First-principles data

formula  space group  case  functional  result
Co2ZnGe  Fm-3m  (111) surface, ending in Co over Ge and, on the other side, ending in Zn over Co  r²SCAN  average surface energy of the two slab faces 1.89 J m-2; mean direction-averaged surface stress (tensile positive) 1.8 N/m
Co8Pt3  C2/m  (113) surface, ending in Co8Pt3 over Co8Pt3  r²SCAN  surface relaxation Δz of the outer Pt atoms (relative to the slab center, outward positive) 0.06 Å; surface relaxation Δz of the outer Co atoms (relative to the slab center, outward positive) -0.09 Å